A surface Mo atom (bonded to 10 Mo, and to 2 C of the adsorbate; 0.1 Å above the adsorbate-free surface's top heavy atom) beside intact adsorbed PhSH on bare Mo(110) (coverage 0.89 per nm²) was studied in PBEsol ΔSCF on r2SCAN+rVV10 geometries (remark: its lab check passed, but had no case like this; at best metastable, as a reacted form is lower), where its Mo 3d5/2 binding energy (referenced to the Fermi level, calibrated to one measured line) equals 227.75 eV and its ΔBE(Mo 3d5/2) vs. the substrate peak equals -0.15 eV.